Calculations on the zinc-blende BN(100)/rhombohedral MgCN$_{2}$(01$\bar{1}$2) interface with r²SCAN+rVV10 with HSE06 band edges yield a valence-band offset (film minus the substrate) of 0.84 eV and a conduction-band offset (film minus the substrate) of 1.61 eV.
With r²SCAN+rVV10, we obtain for P63/mmc Ti2AlN(0001) on C2/m MgV2O6(10-1) a shortest film–substrate distance of 1.97 Å and a dipole potential step across the interface of -0.20 eV.